First-principles data

Formula  Symmetry  Case  Method  Remark  Result
first intermediate in the aqueous cleavage of the Si-Ge bond of Si(OSiH3)(GeH3)2-GeH3 (a cluster model of SiGe under its native oxide) by HF2⁻  -  3 further explicit waters, etchant at 1 mol/L, associative path; at this point: adduct  ωB97M-V/SMD//B3LYP-D4  -  Si-Ge Wiberg bond order (bond to the leaving group) 0.93; intrinsic atomic orbital charge on the central Si 0.71 e; intrinsic atomic orbital charge on the leaving Ge 0.18 e; Si-F Wiberg bond order (new bond) 0.28
Mo(CH2CHCH2)Cp(CO)2 adsorbed on Mo(110) precovered with 4.6 NH per nm²  -  1.75 nm² of surface per periodic cell  r2SCAN+rVV10//rev-vdW-DF2  the same calculation in rev-vdW-DF2 missed its lab check on clean surfaces  adsorption energy (negative if bound) -5.25 eV
Cr3Si-type Nb<sub>3</sub>Sb  -  crystal structure from r2SCAN  LAK  -  product ρλ of resistivity and mean free path (constant mean free path) 31.9 ×10⁻¹⁶ Ω m²
polar orthorhombic (Pca21) Hf<sub>0.5</sub>Zr<sub>0.5</sub>O<sub>2</sub> with Al on 3.12% of the cation sites and F on 1.56% of the anion sites  -  0 GPa, one Zr<sub>16</sub>Hf<sub>15</sub>AlO<sub>63</sub>F quasirandom supercell, spatially uniform +P to −P switching, tetragonal pathway  r2SCAN  not checked against measurements  energy of the reversed state relative to the start, with the dopants left in place 11.7 meV per formula unit; spontaneous polarization (half the charge switched along c) 47.8 μC/cm²
ruthenium metal  No. 194  In on Ru's site at the top of the slip by 1/3[-12-10] on (10-10)  PBEsol on r2SCAN geometries  not checked against measurements  segregation energy (on the site nearest the fault plane, negative if bound) -0.755 eV
4H-silicon carbide  -  oxygen–oxygen complex (O<sub>C</sub>–O<sub>C</sub>), 4H polytype, charge +1, spin 1/2, on the hexagonal site of C and the hexagonal site of C, about C1 symmetry, nucleus: C with 4 Si at 1.85 to 1.90 Å, 4.93 Å from the atom with the most spin  r2SCAN on HSE06 geometries  this charge is never the stable one  net spin on the atom (in its Voronoi cell) 0.013 electrons
the reaction IrCl(CO)3* + Si* → Ir(CO)3* + SiCl* on Ir(111)  -  -  r2SCAN+rVV10//rev-vdW-DF2  this method puts whole depositions too far uphill  reaction energy (each species adsorbed separately) -0.66 eV
gaseous SiH2N(CH3)2  -  -  ωB97X-D3(BJ)  -  dipole moment 1.64 D